CoMnC2 in #6 | r²SCAN | mean distance from the Mn site to its 2 nearest neighbours: 2.139 Å